DFT results

alpha-alumina, Hf_Al–V_Al complex, charge -3, spin 1/2, about C1 symmetry, nucleus: O with 3 Al at 1.84 to 1.91 Å and 1 Hf at 2.11 Å, 2.11 Å from the atom with the most spin
functional: r²SCAN on HSE06 geometries
¹⁷O quadrupolar coupling constant CQ: 2.59 MHz
spin-up minus spin-down electron count in the atom's Voronoi cell: 0.073 electrons

hafnon (hafnium silicate), Co_Hf defect, charge -2, spin 3/2, about Cs symmetry, nucleus: O with 1 Si at 1.60 Å, 1 Co at 2.05 Å and 1 Hf at 2.16 Å, 2.05 Å from the atom with the most spin
functional: PBEsol on HSE06 geometries
remark: the sign means little, as η is near 1
¹⁷O quadrupolar coupling constant CQ: 2.70 MHz

monoclinic hafnium oxide, F_O–Sr_Hf complex, charge 0, spin 1/2, on the O site with 3 Hf at a mean 2.08 Å, about C1 symmetry, nucleus: O with 2 Hf at 2.03 to 2.10 Å, 1 O at 2.09 Å and 1 Sr at 2.37 Å, with the most spin
functional: r²SCAN on HSE06 geometries
remark: this charge is never the stable one
¹⁷O quadrupolar coupling constant CQ: -8.39 MHz
spin-up minus spin-down electron count in the atom's Voronoi cell: 0.531 electrons

monoclinic zirconia [P2₁/c, monoclinic], La_Zr–Sc_Zr complex, charge -1, spin 1/2, about C1 symmetry, nucleus: O with 1 Sc at 2.04 Å, 1 Zr at 2.09 Å, 1 O at 2.12 Å and 1 La at 2.37 Å, with the most spin
functional: r²SCAN on HSE06 geometries
remark: this charge is never the stable one
¹⁷O quadrupolar coupling constant CQ: -7.53 MHz
spin-up minus spin-down electron count in the atom's Voronoi cell: 0.465 electrons

alpha-quartz silica, Zr_Si–Liᵢ complex, charge 0, spin 1/2, about C2 symmetry, nucleus: O with 1 Si at 1.59 Å and 1 Zr at 1.95 Å, 1.95 Å from the atom with the most spin, mean of 2 alike
functional: r²SCAN on HSE06 geometries
¹⁷O quadrupolar coupling constant CQ: -2.28 MHz
spin-up minus spin-down electron count in the atom's Voronoi cell: 0.032 electrons

HfZrO₄ (HZO) [Pc, monoclinic], Si_Hf–Oᵢ complex, polar orthorhombic phase, Hf and Zr in alternate (001) planes, charge +1, spin 1/2, about C1 symmetry, nucleus: O with 1 O at 1.31 Å, 1 Hf at 2.28 Å and 1 Zr at 2.31 Å, 1.31 Å from the atom with the most spin
functional: r²SCAN on HSE06 geometries
remark: this charge is never the stable one
¹⁷O quadrupolar coupling constant CQ: -15.2 MHz
spin-up minus spin-down electron count in the atom's Voronoi cell: 0.299 electrons